Computed values

r2SCAN+rVV10 gives the reaction AlCl3 → AlCl2* + Cl* at a full inhibitor layer of (dimethylamino)trimethylsilane (bound by SiMe3(NMe2) → SiC5H14N* + ½ H2; 2.0 per nm²) on bare Mo(110) slab (1.54 nm² cell) (remark: the inhibitors move aside, over an unknown barrier) a reacting Al-Cl distance at the transition state of 2.48 Å, a reacting Al-Mo distance at the transition state of 2.82 Å and a reacting Cl-Mo distance at the transition state of 2.59 Å.